DFT results

formula  symmetry  case  functional  remark  result
Al2Ga3P4As  R3m, No. 160  using the In3Al2P4As cell parameters  DFT-PBEsol  -  hole conductivity effective mass (directional harmonic mean) 0.147 m₀
SnBr2 (tin(II) bromide)  Pnma, No. 62  ε_[001] = +1.5%, uniaxial  DFT (LDA)  doubtful  hole conductivity effective mass (directional harmonic mean) 0.808 m₀
rock-salt strontium oxide  Fm-3m, No. 225  -  revTPSS  -  hole conductivity effective mass (directional harmonic mean) 0.825 m₀
GeC (germanium carbide)  R3m, No. 160  using the SiC cell parameters  LAK  -  hole conductivity effective mass (directional harmonic mean) 0.445 m₀
CdUO4  R-3m, No. 166  (0001) plane strained biaxially by +4.5%  r2SCAN+SOC  -  hole conductivity effective mass (directional harmonic mean) 2.209 m₀; strain energy 28.67 meV atom⁻¹; half-trace of the in-plane stress tensor (compression negative) 7.483 GPa
1T-platinum disulfide  -  +6.75% [11-20]/[0001] shear strain  optB86b-vdW  doubtful  hole conductivity effective mass (directional harmonic mean) 0.500 m₀
Ge4SnO5  I4  -  DFT-r2SCAN  doubtful  hole conductivity effective mass (directional harmonic mean) 1.518 m₀
vacancy-ordered double perovskite cesium hexachloroplatinate  -  under uniaxial strain of +1.6% in the [110] direction, other dimensions fixed  DFT-HSE06  doubtful  hole conductivity effective mass (directional harmonic mean) 3.776 m₀
ScAlBr6  Fm-3m  on the lattice of ScGaBr6  DFT (LDA)  doubtful  hole conductivity effective mass (directional harmonic mean) 1.052 m₀
LiNb3O8 (lithium triniobate)  P2_1/c, No. 14  -  DFT-HSE06  doubtful  hole conductivity effective mass (directional harmonic mean) 2.237 m₀
C5H4N2O3Se2  P-1, No. 2  pressurized to 2 GPa  r2SCAN+D4  -  hole conductivity effective mass (directional harmonic mean) 1.925 m₀
α-quartz GeO2  P3121  +1.5% uniaxial strain along [1-100], other dimensions held  DFT-PBEsol  doubtful  hole conductivity effective mass (directional harmonic mean) 5.314 m₀
HgLi2SiSTe3  Cm, No. 8  -  DFT-PBEsol  -  hole conductivity effective mass (directional harmonic mean) 0.725 m₀; modulus of rigidity (Hill average) 11.99 GPa; Young's modulus (Voigt–Reuss–Hill average) 31.84 GPa; polycrystalline Poisson's ratio ν (Hill average) 0.328; longitudinal wave speed cL in a polycrystal 3.042 km s⁻¹
CdMgCa4P2As2  Cm, No. 8  (001) plane strained biaxially by +0.5%  DFT-PBEsol  -  hole conductivity effective mass (directional harmonic mean) 0.866 m₀; strain energy 0.342 meV atom⁻¹; half-trace of the in-plane stress tensor (compression negative) 0.517 GPa
C3H12AlN  R3m, No. 160  -  MGGAC  doubtful  hole conductivity effective mass (directional harmonic mean) 4.008 m₀
CoLiC4O4  I-4m2, No. 119  -  BEEF-vdW  -  hole conductivity effective mass (directional harmonic mean) 2.749 m₀
HfTiO4 (hafnium titanate)  P-42_1m, No. 113  (001) plane strained biaxially by +1%  DFT-r2SCAN  -  hole conductivity effective mass (directional harmonic mean) 2.518 m₀
C7H4BrNS  P2_1, No. 4  pressurized to 4.5 GPa  rVV10  -  hole conductivity effective mass (directional harmonic mean) 1.847 m₀
C2H12Ga2N2  P2_1/c, No. 14  -  r2SCAN+D3(BJ)  doubtful  hole conductivity effective mass (directional harmonic mean) 3.600 m₀
MgCaSrPAs  Cmc2_1, No. 36  +3.6% biaxial strain parallel to (100), zero out-of-plane strain  GLLB-SC  -  hole conductivity effective mass (directional harmonic mean) 0.541 m₀
SO2 (sulfur dioxide)  Aea2, No. 41  -  r2SCAN+D3(BJ)  -  hole conductivity effective mass (directional harmonic mean) 1.850 m₀
BiMn2Na3O6  C2, No. 5  (001) plane strained biaxially by +0.75%  DFT-PBEsol  doubtful  hole conductivity effective mass (directional harmonic mean) 1.801 m₀
ZnAg2SiTe4  I-4, No. 82  -  DFT-r2SCAN  -  hole conductivity effective mass (directional harmonic mean) 0.239 m₀; modulus of rigidity (Hill average) 17.92 GPa; Young's modulus (Voigt–Reuss–Hill average) 47.76 GPa; elastic tensor component C11 64.62 GPa; elastic tensor component C12 38.69 GPa
HfGeN2O  Cc, No. 9  (001) plane strained biaxially by -1.5%  TASK  -  hole conductivity effective mass (directional harmonic mean) 2.627 m₀
NaLiV2S4  P-3m1  -  DFT-PBEsol  -  hole conductivity effective mass (directional harmonic mean) 1.064 m₀; modulus of rigidity (Hill average) 58.53 GPa; Young's modulus (Voigt–Reuss–Hill average) 142.9 GPa; elastic tensor component C11 181.1 GPa; elastic tensor component C12 49.91 GPa
Ga2Li2SiS6  Cc, No. 9  -  DFT-r2SCAN  -  hole conductivity effective mass (directional harmonic mean) 0.956 m₀
AlPtMnTi  F-43m, No. 216  -  WC  doubtful: the gap is so narrow that the bands may be inverted  hole conductivity effective mass (directional harmonic mean) 0.299 m₀
Zr2S3Se  Pm  -  revTPSS  -  hole conductivity effective mass (directional harmonic mean) 0.720 m₀
C4H8N3O4As  P1, No. 1  pressurized to 1 GPa  rVV10  doubtful  hole conductivity effective mass (directional harmonic mean) 4.420 m₀
Mg2CdHgTe4  I-4  -3% biaxial strain in the (001) plane  WC  -  hole conductivity effective mass (directional harmonic mean) 0.249 m₀
PSF3 (thiophosphoryl fluoride)  Pmn2_1, No. 31  pressurized to 6 GPa  vdW-DF-cx  -  hole conductivity effective mass (directional harmonic mean) 1.473 m₀
CdPb3SSe3  Imm2, No. 44  ε_[100] = -1%, uniaxial  rVV10  -  hole conductivity effective mass (directional harmonic mean) 0.232 m₀; strain energy 0.517 meV atom⁻¹; uniaxial stress (tension positive) -0.584 GPa